Simulation summary

crystal	space group	system	functional	remark	isotropic ²⁷Al hyperfine coupling a [MHz]	axial ²⁷Al hyperfine coupling b (A∥ = a + 2b) [MHz]
wurtzite AlN	P63mc	Ca on Al's site next to a vacancy of N, charge -1, spin 1/2, about C1 symmetry, nucleus: Al with 4 N at 1.89 to 1.91 Å, 3.02 Å from the atom with the most spin	r2SCAN on HSE06 geometries	the isotropic part lacks core polarization	14.7	1.27